Relaxed structures from a DFT study of the reaction O-AlMe2* + AcOH → O-AlMe(OAc)* + CH4 (co-reactant's ligand exchange; following O-H* + AlMe3 → O-AlMe2* + CH4; the grafted Al is bonded to one O and one OH of the surface) on α-cristobalite SiO2(101) with 4.9 single silanols per nm²

They can include metastable forms, forms that only their symmetry keeps from distorting, and reference structures, such as a clean host or a free molecule. Many lattices were held, and may come from another functional. Learned potentials proposed many of the starting structures, and made any amorphous part.

A slab (1 Al, 2 C, 21 H, 64 O and 32 Si atoms), relaxed in r2SCAN+rVV10 with the first 40 atoms held:
120
Lattice="12.8567 0 0 -2.0524 12.6918 0 0 0 25" pbc="T T F"
H 7.08 2.814 6
H 3.353 5.987 6
H -0.375 9.16 6
H 8.755 12.333 6
H 1.73 0.184 6.474
H 10.859 3.357 6.474
H 7.132 6.53 6.474
H 3.405 9.703 6.474
O 5.86 1.102 7.332
O 2.133 4.275 7.332
O 11.262 7.448 7.332
O 7.535 10.621 7.332
Si 6.589 2.542 7.355
Si 2.862 5.715 7.355
Si -0.866 8.888 7.355
Si 8.264 12.061 7.355
Si 2.254 0.295 7.843
O 9.267 0.518 7.774
Si 11.383 3.467 7.843
O 5.539 3.691 7.774
Si 7.656 6.64 7.843
O 1.812 6.864 7.774
Si 3.929 9.813 7.843
O 10.941 10.037 7.774
O 0 2.816 7.898
O 9.129 5.989 7.898
O 5.402 9.162 7.898
O 1.675 12.335 7.898
Si 5.232 0.017 8.345
O 2.383 1.84 8.29
Si 1.505 3.19 8.345
O 11.512 5.013 8.29
Si 10.634 6.363 8.345
O 7.785 8.186 8.29
Si 6.907 9.536 8.345
O 4.058 11.358 8.29
O 7.806 2.577 8.414
O 4.078 5.75 8.414
O 0.351 8.923 8.414
O 9.481 12.096 8.414
Si 1.645 8.064 8.848
Si 9.106 1.719 8.857
O 10.408 2.673 8.868
Si 5.378 4.895 8.857
O 6.683 5.847 8.866
O 2.955 9.013 8.868
Si 10.784 11.238 8.855
O -0.775 12.2 8.863
O 5.236 0.66 9.827
O 1.529 3.837 9.818
O 10.642 7.002 9.825
O 6.97 10.155 9.831
O 1.394 7.467 10.325
O 8.909 1.151 10.363
O 5.178 4.366 10.374
O 10.622 10.662 10.353
O 0.049 2.171 11.21
Si 0.838 3.586 11.248
O 9.206 5.326 11.248
O 5.493 8.483 11.226
O 1.737 11.67 11.229
Si 4.555 0.398 11.266
Si 9.979 6.755 11.272
Si 6.305 9.884 11.267
O 3.562 1.612 11.641
O -0.183 4.79 11.576
O 8.957 7.957 11.617
O 5.267 11.098 11.556
Si 1.891 7.673 11.849
Si 9.384 1.349 11.903
Si 5.634 4.557 11.919
Si 11.093 10.884 11.892
O 3.365 7.024 12.015
O 10.859 0.758 12.152
O 7.109 3.954 12.151
O 2.049 9.229 12.221
O -0.302 10.272 12.175
O -1.66 12.458 12.248
O 9.455 2.907 12.311
Si 4.873 7.484 12.339
O 5.754 0.409 12.373
Si 12.413 1.137 12.367
O 1.992 3.602 12.379
Si 8.659 4.312 12.396
O 5.725 6.111 12.373
O 11.144 6.776 12.392
O 7.421 9.901 12.431
Si 1.26 10.639 12.413
Si -0.404 5.896 12.743
Si 5.017 12.233 12.663
O 8.341 0.511 12.84
Si 3.311 2.754 12.768
O 4.591 3.74 12.848
O 0.874 6.887 12.834
Si 8.785 9.078 12.787
O 10.009 10.13 12.819
O 4.992 8.346 13.727
O -0.205 1.844 13.817
O 1.641 11.289 13.812
O 8.863 5.014 13.851
O -0.747 5.152 14.149
H 4.999 10.471 14.077
O 4.63 11.377 14.061
H 0.698 1.782 14.165
O 2.92 2.103 14.202
H 9.771 5.047 14.185
O 8.671 8.387 14.241
H -0.42 4.251 14.268
H 8.477 7.444 14.278
H 4.527 8.043 14.515
H 3.528 1.494 14.641
Al 2.891 11.342 15.036
H 5.367 1.209 15.371
H 2.732 8.794 15.379
C 5.016 0.365 15.982
C 3.098 9.635 15.984
H 4.126 9.417 16.303
H 4.067 0.659 16.448
H 5.733 0.299 16.809
H 2.497 9.619 16.9

A slab (1 Al, 2 C, 21 H, 64 O and 32 Si atoms), relaxed in r2SCAN+rVV10 with the first 40 atoms held:
120
Lattice="12.8567 0 0 -2.0524 12.6918 0 0 0 27.5" pbc="T T F"
H 7.08 2.814 6
H 3.353 5.987 6
H -0.375 9.16 6
H 8.755 12.333 6
H 1.73 0.184 6.474
H 10.859 3.357 6.474
H 7.132 6.53 6.474
H 3.405 9.703 6.474
O 5.86 1.102 7.332
O 2.133 4.275 7.332
O 11.262 7.448 7.332
O 7.535 10.621 7.332
Si 6.589 2.542 7.355
Si 2.862 5.715 7.355
Si -0.866 8.888 7.355
Si 8.264 12.061 7.355
Si 2.254 0.295 7.843
O 9.267 0.518 7.773
Si 11.383 3.467 7.843
O 5.539 3.691 7.773
Si 7.656 6.64 7.843
O 1.812 6.864 7.773
Si 3.929 9.813 7.843
O 10.941 10.037 7.773
O 0 2.816 7.898
O 9.129 5.989 7.898
O 5.402 9.162 7.898
O 1.675 12.335 7.898
Si 5.232 0.017 8.345
O 2.383 1.84 8.29
Si 1.505 3.19 8.345
O 11.512 5.013 8.29
Si 10.634 6.363 8.345
O 7.785 8.186 8.29
Si 6.907 9.536 8.345
O 4.058 11.358 8.29
O 7.806 2.577 8.414
O 4.078 5.75 8.414
O 0.351 8.923 8.414
O 9.481 12.096 8.414
Si 1.645 8.064 8.848
Si 9.105 1.719 8.857
O 10.408 2.673 8.867
Si 5.378 4.896 8.858
O 6.683 5.847 8.866
O 2.956 9.013 8.868
Si 10.784 11.238 8.855
O -0.775 12.2 8.863
O 5.235 0.663 9.826
O 1.53 3.838 9.818
O 10.644 7 9.826
O 6.971 10.156 9.831
O 1.395 7.466 10.325
O 8.909 1.152 10.365
O 5.178 4.368 10.375
O 10.622 10.661 10.353
O 0.05 2.173 11.212
Si 0.839 3.588 11.248
O 5.496 8.482 11.228
O 1.738 11.671 11.226
Si 4.556 0.399 11.266
O 9.208 5.328 11.255
Si 9.982 6.756 11.274
Si 6.307 9.885 11.266
O 3.564 1.613 11.643
O -0.181 4.793 11.575
O 8.961 7.959 11.618
O 5.269 11.098 11.554
Si 1.893 7.673 11.848
Si 9.385 1.35 11.904
Si 5.635 4.558 11.92
Si 11.094 10.884 11.891
O 3.367 7.024 12.013
O 10.86 0.759 12.153
O 7.11 3.954 12.152
O 2.051 9.23 12.218
O -0.3 10.273 12.172
O -1.659 12.459 12.245
O 9.455 2.908 12.315
Si 4.875 7.483 12.34
O 5.757 0.409 12.37
Si 12.414 1.137 12.368
O 1.994 3.605 12.379
Si 8.659 4.312 12.401
O 5.726 6.112 12.376
O 11.148 6.778 12.393
O 7.423 9.903 12.429
Si 1.262 10.64 12.41
Si -0.401 5.898 12.744
Si 5.02 12.233 12.662
O 8.343 0.511 12.842
Si 3.312 2.756 12.769
O 0.878 6.888 12.835
Si 8.787 9.08 12.787
O 10.011 10.131 12.821
O 4.592 3.742 12.851
O 4.99 8.348 13.727
O -0.203 1.842 13.82
O 1.645 11.292 13.807
O 8.86 5.013 13.857
O -0.744 5.153 14.15
H 4.998 10.466 14.07
O 4.632 11.374 14.057
H 0.701 1.78 14.167
O 2.919 2.106 14.203
H 9.768 5.045 14.193
O 8.666 8.389 14.241
H -0.417 4.252 14.267
H 8.472 7.446 14.276
H 4.515 8.051 14.512
H 3.528 1.499 14.643
Al 2.895 11.345 15.03
H 5.377 1.212 15.347
H 2.725 8.798 15.376
C 5.028 0.373 15.965
C 3.091 9.639 15.98
H 4.116 9.418 16.304
H 4.081 0.67 16.433
H 5.749 0.314 16.79
H 2.486 9.626 16.894

A slab (1 Al, 4 C, 25 H, 66 O and 32 Si atoms), relaxed in r2SCAN+rVV10 with the first 40 atoms held:
128
Lattice="12.8567 0 0 -2.0524 12.6918 0 0 0 27.5" pbc="T T F"
H 7.08 2.814 6
H 3.353 5.987 6
H -0.375 9.16 6
H 8.755 12.333 6
H 1.73 0.184 6.474
H 10.859 3.357 6.474
H 7.132 6.53 6.474
H 3.405 9.703 6.474
O 5.86 1.102 7.332
O 2.133 4.275 7.332
O 11.262 7.448 7.332
O 7.535 10.621 7.332
Si 6.589 2.542 7.355
Si 2.862 5.715 7.355
Si -0.866 8.888 7.355
Si 8.264 12.061 7.355
Si 2.254 0.294 7.843
O 9.266 0.518 7.774
Si 11.383 3.467 7.843
O 5.539 3.691 7.774
Si 7.656 6.64 7.843
O 1.812 6.864 7.774
Si 3.929 9.813 7.843
O 10.942 10.037 7.774
O 0 2.816 7.898
O 9.129 5.989 7.898
O 5.402 9.162 7.898
O 1.675 12.335 7.898
Si 5.232 0.017 8.345
O 2.383 1.84 8.29
Si 1.505 3.19 8.345
O 11.512 5.013 8.29
Si 10.634 6.363 8.345
O 7.785 8.186 8.29
Si 6.907 9.536 8.345
O 4.058 11.358 8.29
O 7.806 2.577 8.414
O 4.078 5.75 8.414
O 0.351 8.923 8.414
O 9.48 12.096 8.414
Si 10.774 11.237 8.846
Si 9.108 1.72 8.852
O 10.409 2.677 8.866
Si 5.379 4.893 8.855
O 6.682 5.849 8.866
Si 1.65 8.067 8.855
O 2.956 9.018 8.866
O -0.776 12.189 8.87
O 5.262 0.639 9.837
O 1.526 3.822 9.831
O 10.676 7.009 9.822
O 6.927 10.178 9.823
O 10.513 10.642 10.324
O 8.934 1.146 10.352
O 5.198 4.326 10.358
O 1.451 7.5 10.356
O 9.226 5.325 11.215
O 1.763 11.663 11.248
Si 4.613 0.377 11.294
O 0.107 2.139 11.264
Si 0.881 3.563 11.283
Si 10.004 6.744 11.256
O 5.503 8.508 11.259
Si 6.274 9.934 11.273
O 3.607 1.598 11.638
O -0.145 4.762 11.635
O 8.973 7.94 11.591
O 5.258 11.135 11.625
Si 11.069 10.815 11.83
Si 9.42 1.359 11.883
Si 5.682 4.53 11.892
Si 1.937 7.71 11.889
O -0.327 10.16 11.953
O 10.886 0.728 12.135
O 7.16 3.925 12.13
O 3.409 7.086 12.106
O -1.656 12.375 12.229
O 9.55 2.925 12.259
O 5.789 6.094 12.284
O 2.049 9.263 12.304
O 5.771 0.384 12.426
Si 12.443 1.072 12.373
O 2.047 3.585 12.403
Si 8.708 4.297 12.364
O 11.157 6.766 12.393
Si 4.948 7.47 12.381
O 7.459 9.959 12.379
Si 1.176 10.633 12.365
Si 8.754 9.064 12.732
O 8.363 0.602 12.837
Si 3.375 2.733 12.77
O 4.644 3.735 12.843
Si -0.374 5.911 12.755
O 0.895 6.905 12.838
O 10.05 10.038 12.837
Si 5.071 12.256 12.788
O 8.939 4.999 13.821
O 1.238 11.325 13.793
O -0.188 1.691 13.865
O 5.109 8.155 13.852
H 0.715 1.619 14.209
O 3.02 2.063 14.21
H 9.847 4.952 14.156
O -0.734 5.235 14.196
H 6.014 8.215 14.189
O 8.398 8.36 14.159
O 4.986 11.564 14.249
H 8.744 7.473 14.316
H 4.622 10.672 14.285
H -0.27 4.424 14.434
H 3.558 1.325 14.521
H 9.315 12.196 14.875
H 0.439 8.405 15.17
O -1.115 11.479 15.334
H 8.622 10.62 15.422
Al 0.743 11.057 15.44
C 10.732 10.803 15.606
C 9.372 11.388 15.603
H 1.943 8.928 15.832
C 0.861 9.123 15.888
H -1.093 9.279 15.953
O 10.811 9.548 15.963
H 2.522 12.593 16.47
H 2.986 0.65 16.647
H 9.192 11.818 16.594
C 1.465 12.384 16.679
H 0.583 8.799 16.9
H 1.421 12.046 17.72

A slab (1 Al, 4 C, 25 H, 66 O and 32 Si atoms), relaxed in r2SCAN+rVV10 with the first 40 atoms held:
128
Lattice="12.8567 0 0 -2.0524 12.6918 0 0 0 27.5" pbc="T T F"
H 7.08 2.814 6
H 3.353 5.987 6
H -0.375 9.16 6
H 8.755 12.333 6
H 1.73 0.184 6.474
H 10.859 3.357 6.474
H 7.132 6.53 6.474
H 3.405 9.703 6.474
O 5.86 1.102 7.332
O 2.133 4.275 7.332
O 11.262 7.448 7.332
O 7.535 10.621 7.332
Si 6.589 2.542 7.355
Si 2.862 5.715 7.355
Si -0.866 8.888 7.355
Si 8.264 12.061 7.355
Si 2.254 0.294 7.843
O 9.266 0.518 7.774
Si 11.383 3.467 7.843
O 5.539 3.691 7.774
Si 7.656 6.64 7.843
O 1.812 6.864 7.774
Si 3.929 9.813 7.843
O 10.942 10.037 7.774
O 0 2.816 7.898
O 9.129 5.989 7.898
O 5.402 9.162 7.898
O 1.675 12.335 7.898
Si 5.232 0.017 8.345
O 2.383 1.84 8.29
Si 1.505 3.19 8.345
O 11.512 5.013 8.29
Si 10.634 6.363 8.345
O 7.785 8.186 8.29
Si 6.907 9.536 8.345
O 4.058 11.358 8.29
O 7.806 2.577 8.414
O 4.078 5.75 8.414
O 0.351 8.923 8.414
O 9.48 12.096 8.414
Si 9.101 1.719 8.847
Si 5.379 4.893 8.85
O 10.409 2.669 8.867
O 6.682 5.848 8.867
Si 1.65 8.068 8.866
O 2.96 9.013 8.864
Si 10.775 11.24 8.852
O -0.773 12.188 8.868
O 5.29 0.645 9.828
O 1.566 3.787 9.847
O 10.674 6.996 9.827
O 6.929 10.166 9.83
O 8.847 1.148 10.332
O 5.192 4.313 10.349
O 10.519 10.69 10.35
O 1.45 7.543 10.386
O 1.828 11.559 11.144
O 0.07 2.093 11.192
O 9.238 5.288 11.212
O 5.523 8.456 11.244
Si 4.632 0.294 11.256
Si 0.895 3.483 11.28
Si 10.022 6.707 11.268
Si 6.283 9.889 11.278
O 3.564 1.472 11.593
O -0.092 4.707 11.636
O 8.998 7.899 11.631
O 5.251 11.073 11.642
Si 9.371 1.32 11.851
Si 5.68 4.499 11.88
Si 1.912 7.72 11.936
Si 11.045 10.85 11.871
O 10.834 0.657 11.978
O -0.336 10.229 11.986
O 7.159 3.906 12.122
O 3.396 7.115 12.136
Si 12.346 1.087 12.331
O 9.535 2.877 12.26
O 5.744 6.049 12.312
O -1.714 12.398 12.344
O 5.767 0.337 12.405
O 2.037 3.4 12.439
Si 8.713 4.262 12.359
O 11.183 6.693 12.392
Si 4.947 7.454 12.39
O 1.988 9.26 12.416
O 7.458 9.903 12.389
Si 1.181 10.668 12.356
Si 3.416 2.61 12.714
O 8.345 0.558 12.831
O 4.644 3.652 12.804
Si -0.353 5.835 12.769
Si 8.767 9.034 12.762
Si 5.058 12.205 12.793
O 0.896 6.856 12.86
O 10.038 10.035 12.851
O 1.288 11.545 13.675
O 12.451 1.86 13.756
O 8.935 4.961 13.818
O 5.146 8.148 13.849
O 3.36 1.814 14.177
H -0.454 4.151 14.225
H 9.842 4.923 14.158
O -0.697 5.087 14.176
H 6.054 8.23 14.171
O 8.433 8.331 14.194
H 8.729 7.42 14.313
H 4.581 10.652 14.324
O 4.952 11.54 14.262
H 0.177 1.414 14.413
H 3.905 2.214 14.866
H 9.751 11.552 15.125
Al 0.981 12.493 15.075
O 1.253 0.409 15.243
H 2.916 8.163 15.294
H 1.255 8.815 15.26
C 2.21 8.834 15.782
H 2.605 9.851 15.762
C -1.159 11.971 15.784
H 5.353 0.433 15.962
O -0.23 11.158 15.985
C 10.268 11.706 16.078
C 4.368 0.259 16.41
H 9.812 12.572 16.56
H 10.16 10.812 16.687
H 2.063 8.528 16.818
H 4.107 1.152 16.995
H 2.442 12.142 17.136

A slab (1 Al, 4 C, 25 H, 66 O and 32 Si atoms), relaxed in r2SCAN+rVV10 with the first 40 atoms held:
128
Lattice="12.8567 0 0 -2.0524 12.6918 0 0 0 27.5" pbc="T T F"
H 7.08 2.814 6
H 3.353 5.987 6
H -0.375 9.16 6
H 8.755 12.333 6
H 1.73 0.184 6.474
H 10.859 3.357 6.474
H 7.132 6.53 6.474
H 3.405 9.703 6.474
O 5.86 1.102 7.332
O 2.133 4.275 7.332
O 11.262 7.448 7.332
O 7.535 10.621 7.332
Si 6.589 2.542 7.355
Si 2.862 5.715 7.355
Si -0.866 8.888 7.355
Si 8.264 12.061 7.355
Si 2.254 0.295 7.843
O 9.267 0.518 7.773
Si 11.383 3.467 7.843
O 5.539 3.691 7.773
Si 7.656 6.64 7.843
O 1.812 6.864 7.773
Si 3.929 9.813 7.843
O 10.941 10.037 7.773
O 0 2.816 7.898
O 9.129 5.989 7.898
O 5.402 9.162 7.898
O 1.675 12.335 7.898
Si 5.232 0.017 8.345
O 2.383 1.84 8.29
Si 1.505 3.19 8.345
O 11.512 5.013 8.29
Si 10.634 6.363 8.345
O 7.785 8.186 8.29
Si 6.907 9.536 8.345
O 4.058 11.358 8.29
O 7.806 2.577 8.414
O 4.078 5.75 8.414
O 0.351 8.923 8.414
O 9.481 12.096 8.414
Si 9.104 1.718 8.858
O 10.408 2.673 8.866
Si 5.375 4.893 8.854
O 6.683 5.844 8.866
Si 1.654 8.066 8.851
O 2.955 9.023 8.866
Si 10.782 11.238 8.86
O -0.775 12.196 8.864
O 5.23 0.663 9.826
O 1.543 3.84 9.813
O 10.621 6.969 9.848
O 6.953 10.214 9.799
O 1.476 7.476 10.343
O 8.906 1.152 10.365
O 5.148 4.339 10.354
O 10.612 10.675 10.369
O 0.051 2.171 11.197
Si 0.844 3.584 11.234
O 5.53 8.487 11.165
Si 6.273 9.924 11.218
O 1.694 11.714 11.241
Si 4.541 0.427 11.265
Si 9.999 6.76 11.326
O 9.211 5.347 11.382
O -0.181 4.795 11.538
O 5.2 11.098 11.531
O 3.564 1.656 11.628
O 9.009 7.987 11.683
Si 9.37 1.348 11.909
Si 5.646 4.533 11.884
Si 1.962 7.724 11.87
Si 11.08 10.896 11.911
O 7.099 3.869 12.069
O 3.445 7.136 12.122
O 10.852 0.76 12.151
O 2.052 9.288 12.221
O -0.317 10.283 12.203
O 9.448 2.896 12.338
O 5.799 6.096 12.278
Si 4.997 7.493 12.343
O 7.421 10.007 12.343
O -1.675 12.47 12.274
O 5.737 0.426 12.374
Si 12.4 1.153 12.362
O 1.984 3.623 12.375
O 11.199 6.769 12.421
Si 1.243 10.68 12.429
Si 8.612 4.283 12.459
Si -0.325 5.9 12.709
Si 4.989 12.23 12.655
O 8.331 0.484 12.83
Si 3.311 2.787 12.767
O 4.586 3.778 12.849
O 0.929 6.908 12.816
Si 8.725 9.15 12.786
O 10.011 10.135 12.865
O -0.222 1.899 13.799
O 5.256 8.275 13.759
O 1.605 11.33 13.832
O 8.635 4.866 13.957
O 4.592 11.373 14.049
H 0.686 1.856 14.141
H -0.487 4.142 14.119
O -0.489 5.111 14.138
H 6.159 8.206 14.115
H 4.936 10.457 14.082
O 2.906 2.128 14.192
O 8.277 8.543 14.214
H 9.338 5.42 14.328
H 3.529 1.55 14.652
H 8.891 7.922 14.683
Al 2.864 11.424 15.051
H 5.394 1.311 15.23
O 10.077 6.969 15.292
H -1.369 9.586 15.396
H -0.64 6.129 15.515
H 2.989 8.883 15.477
C 11.029 7.573 15.788
C 5.056 0.501 15.891
O -0.656 7.004 15.98
C 3.037 9.785 16.097
C 10.993 9.01 16.186
H 9.969 9.361 16.286
H 4.142 0.838 16.398
H 5.814 0.453 16.684
H 3.967 9.727 16.675
H 2.22 9.704 16.825
H -1.299 9.164 17.105

A slab (1 Al, 4 C, 25 H, 66 O and 32 Si atoms), relaxed in r2SCAN+rVV10 with the first 40 atoms held:
128
Lattice="12.8567 0 0 -2.0524 12.6918 0 0 0 27.5" pbc="T T F"
H 7.08 2.814 6
H 3.353 5.987 6
H -0.375 9.16 6
H 8.755 12.333 6
H 1.73 0.184 6.474
H 10.859 3.357 6.474
H 7.132 6.53 6.474
H 3.405 9.703 6.474
O 5.86 1.102 7.332
O 2.133 4.275 7.332
O 11.262 7.448 7.332
O 7.535 10.621 7.332
Si 6.589 2.542 7.355
Si 2.862 5.715 7.355
Si -0.866 8.888 7.355
Si 8.264 12.061 7.355
Si 2.254 0.295 7.843
O 9.267 0.518 7.773
Si 11.383 3.467 7.843
O 5.539 3.691 7.773
Si 7.656 6.64 7.843
O 1.812 6.864 7.773
Si 3.929 9.813 7.843
O 10.941 10.037 7.773
O 0 2.816 7.898
O 9.129 5.989 7.898
O 5.402 9.162 7.898
O 1.675 12.335 7.898
Si 5.232 0.017 8.345
O 2.383 1.84 8.29
Si 1.505 3.19 8.345
O 11.512 5.013 8.29
Si 10.634 6.363 8.345
O 7.785 8.186 8.29
Si 6.907 9.536 8.345
O 4.058 11.358 8.29
O 7.806 2.577 8.414
O 4.078 5.75 8.414
O 0.351 8.923 8.414
O 9.481 12.096 8.414
Si 1.647 8.066 8.849
Si 10.776 11.235 8.841
Si 9.109 1.72 8.854
O 10.41 2.678 8.865
Si 5.378 4.893 8.857
O 6.682 5.847 8.867
O 2.957 9.012 8.867
O -0.778 12.192 8.868
O 5.265 0.654 9.831
O 1.526 3.835 9.824
O 10.674 7.012 9.819
O 6.942 10.149 9.838
O 1.409 7.488 10.338
O 10.527 10.617 10.31
O 8.959 1.147 10.359
O 5.186 4.345 10.369
O 9.245 5.327 11.222
O 1.824 11.633 11.223
Si 4.642 0.361 11.295
O 0.122 2.167 11.282
Si 0.897 3.591 11.281
Si 10.017 6.75 11.262
O 5.534 8.498 11.314
Si 6.329 9.913 11.309
O 8.991 7.942 11.617
O 3.61 1.559 11.664
O -0.127 4.778 11.651
O 5.317 11.119 11.651
Si -1.736 10.803 11.799
Si 9.438 1.36 11.894
Si 5.682 4.515 11.904
Si 1.946 7.686 11.851
O -0.274 10.149 11.903
O 3.41 7.011 11.978
O 7.168 3.921 12.1
O -1.603 12.378 12.143
O 10.913 0.738 12.157
Si 12.478 1.05 12.335
O 9.561 2.928 12.268
O 2.102 9.231 12.268
Si 1.23 10.605 12.342
O 5.814 0.386 12.409
O 2.078 3.597 12.383
Si 8.712 4.298 12.361
O 5.765 6.067 12.362
O 11.18 6.772 12.385
Si 4.915 7.443 12.366
O 7.511 9.926 12.414
O 8.388 0.6 12.847
Si 3.379 2.712 12.772
Si -0.355 5.933 12.767
O 0.933 6.902 12.845
Si 8.836 9.071 12.773
O 10.107 10.077 12.834
Si 5.098 12.246 12.801
O 4.667 3.688 12.859
O 8.892 5.004 13.822
O 5.009 8.196 13.813
O 1.29 11.295 13.761
O -0.088 1.578 13.876
H 0.861 1.672 14.09
O 2.938 2.085 14.21
H 9.793 5.009 14.176
O -0.725 5.28 14.215
O 8.727 8.375 14.235
H 8.516 7.434 14.253
H 4.849 10.605 14.278
O 4.957 11.563 14.258
H 3.473 1.403 14.639
H -0.12 4.636 14.593
H 4.789 7.691 14.6
H 12.224 0.421 14.954
O -0.866 11.83 15.388
Al 0.928 11.215 15.464
O 9.845 12.331 15.493
H 0.292 8.696 15.594
H 10.161 9.546 15.67
C 10.837 11.525 15.743
H 4.775 0.337 15.901
H 1.974 8.968 16.009
C 0.961 9.372 16.141
C 10.474 10.268 16.435
C 1.845 12.653 16.448
H 3.269 0.821 16.709
H -1.529 9.86 16.969
H 9.62 10.431 17.091
H 0.734 9.266 17.209
H 2.245 12.281 17.399

A slab (1 Al, 4 C, 25 H, 66 O and 32 Si atoms), relaxed in r2SCAN+rVV10 with the first 40 atoms held:
128
Lattice="12.8567 0 0 -2.0524 12.6918 0 0 0 27.5" pbc="T T F"
H 7.08 2.814 6
H 3.353 5.987 6
H -0.375 9.16 6
H 8.755 12.333 6
H 1.73 0.184 6.474
H 10.859 3.357 6.474
H 7.132 6.53 6.474
H 3.405 9.703 6.474
O 5.86 1.102 7.332
O 2.133 4.275 7.332
O 11.262 7.448 7.332
O 7.535 10.621 7.332
Si 6.589 2.542 7.355
Si 2.862 5.715 7.355
Si -0.866 8.888 7.355
Si 8.264 12.061 7.355
Si 2.254 0.295 7.843
O 9.267 0.518 7.773
Si 11.383 3.467 7.843
O 5.539 3.691 7.773
Si 7.656 6.64 7.843
O 1.812 6.864 7.773
Si 3.929 9.813 7.843
O 10.941 10.037 7.773
O 0 2.816 7.898
O 9.129 5.989 7.898
O 5.402 9.162 7.898
O 1.675 12.335 7.898
Si 5.232 0.017 8.345
O 2.383 1.84 8.29
Si 1.505 3.19 8.345
O 11.512 5.013 8.29
Si 10.634 6.363 8.345
O 7.785 8.186 8.29
Si 6.907 9.536 8.345
O 4.058 11.358 8.29
O 7.806 2.577 8.414
O 4.078 5.75 8.414
O 0.351 8.923 8.414
O 9.481 12.096 8.414
Si 1.647 8.065 8.848
Si 10.778 11.241 8.84
Si 9.107 1.719 8.854
O 10.408 2.677 8.864
Si 5.377 4.893 8.857
O 6.682 5.847 8.866
O 2.956 9.013 8.869
O -0.772 12.19 8.868
O 5.258 0.634 9.839
O 1.556 3.838 9.817
O 10.645 7.003 9.83
O 6.948 10.142 9.842
O 1.411 7.473 10.333
O 10.54 10.663 10.327
O 8.939 1.135 10.351
O 5.183 4.343 10.367
O 0.157 2.093 11.184
O 9.246 5.291 11.241
Si 4.658 0.35 11.314
Si 0.908 3.524 11.253
Si 10.02 6.709 11.285
O 5.552 8.451 11.291
Si 6.318 9.879 11.3
O 1.858 11.609 11.287
O -0.152 4.691 11.608
O 3.621 1.536 11.685
O 8.995 7.891 11.698
O 5.301 11.074 11.656
Si -1.72 10.843 11.816
Si 9.45 1.324 11.879
Si 5.678 4.504 11.903
Si 1.934 7.636 11.852
O -0.269 10.162 11.92
O 3.408 6.988 11.996
O 10.934 0.719 12.089
O 7.158 3.892 12.091
O -1.588 12.391 12.247
Si 12.484 1.078 12.341
O 9.552 2.888 12.272
O 2.067 9.175 12.303
O 5.847 0.391 12.409
O 2.066 3.554 12.375
Si 8.7 4.254 12.372
O 5.775 6.056 12.361
O 11.207 6.716 12.385
Si 4.915 7.424 12.367
O 7.495 9.885 12.42
Si 1.241 10.577 12.385
Si -0.351 5.822 12.744
O 8.428 0.53 12.838
Si 3.378 2.696 12.787
O 0.928 6.812 12.825
Si 8.848 9.087 12.772
O 10.125 10.065 12.818
Si 5.107 12.216 12.797
O 4.655 3.688 12.852
O -0.148 1.791 13.79
O 8.867 4.935 13.842
O 5.022 8.198 13.803
O 1.276 11.207 13.833
H -0.567 8.68 13.969
H 0.752 1.732 14.149
O 2.973 2.082 14.234
H 9.764 4.942 14.202
O -0.684 5.128 14.18
O 4.91 11.524 14.247
H -0.384 4.218 14.304
O 8.803 8.51 14.312
H 4.956 10.561 14.265
H 8.186 7.796 14.506
H 4.37 8.008 14.489
H 3.512 1.402 14.657
C -0.788 8.469 15.02
H 11.272 7.728 15.056
H 2.402 8.561 15.078
H 0.123 8.079 15.475
H 9.838 9.349 15.452
Al 1.477 10.932 15.55
C -1.17 9.748 15.672
C 2.514 9.283 15.9
O 10.429 10.009 15.895
H 3.579 9.537 15.99
O -0.338 10.599 16.022
H 4.815 0.399 16.127
H 3.095 0.595 16.545
C 1.878 12.577 16.528
H 2.245 8.764 16.828
H 2.112 12.376 17.58
